Formula; Case; Method; Remark; Result
In-vacancy defect near the interface of an amorphous HfO₂ film on amorphous In₃GaZn₂O₈; in the amorphous In₃GaZn₂O₈, 3.2 Å away from interface 1; HISS; "one site in one model; a metastable level in HSE06; the same calculation in HSE06 missed its lab check"; transition level above valence band of amorphous In3GaZn2O8 (-2/-3) 1.71 eV
O-vacancy defect near the interface of an amorphous Al₂O₃ film on amorphous In₃GaZn₂O₈; 1.2 Å from interface 1 in a-Al₂O₃, coordinated by 3 Al; TASK; "one site in one model; one charge is only metastable; not converged with the cell's size; a lower structure may be missing; the same calculation in HSE06 missed its lab check"; "transition level above valence band of amorphous In3GaZn2O8 (+2/+1) 4.49 eV; transition level above valence band of amorphous In3GaZn2O8 (+2/0) 3.36 eV"